Calculated properties

When orthorhombic TaLaN2O (Ima2, orthorhombic) is calculated with DFT (PBEsol), the energy of formation is -2.05 eV per atom.
We ran r2SCAN meta-GGA on monoclinic Cd2PbRb2Se4 (C2/m, monoclinic) (under uniaxial strain of +2% in the [010] direction) and found that its longest distance from Cd to its first shell of neighbours is 2.791 Å and its mean transverse strain is -0.570 %.
We ran r2SCAN meta-GGA on hexagonal AuAgRb2Te2 (P-6m2, hexagonal) and found that its lattice constant a is 4.771 Å, its lattice constant c is 10.41 Å, its density is 5.915 g/cm³ and its mean distance to the nearest neighbour is 3.099 Å.
When Al2NP (P3m1) is calculated with r2SCAN meta-GGA (remark: doubtful: the gap is so narrow that the bands may be inverted), the mean electron mass is 0.23 electron masses.
When rhombohedral ordered Mg0.2Cd0.2Zn0.6O (R3m, rhombohedral) is calculated with r2SCAN meta-GGA, the lattice constant a is 3.272 Å, the lattice constant c is 40.78 Å, the density is 5.440 g/cm³ and the mean distance to the nearest neighbour is 1.980 Å.
We ran PET-MAD-S 1.6+D3(BJ) (machine-learned potential) on tetragonal MgTe (P42/mnm, tetragonal) (remark: without LO-TO splitting) and found that its top optical phonon is 296 cm⁻¹.
When tetragonal ZnLiBa4 (P4/mmm, tetragonal) is calculated with vdW-DF-cx, the energy of formation is -0.05 eV per atom.
When tetragonal VTaTi2Ge2 (P-4m2, tetragonal) is calculated with vdW-DF3-opt2, the density of states within about 0.2 eV of the Fermi level is 0.575 states/eV per atom.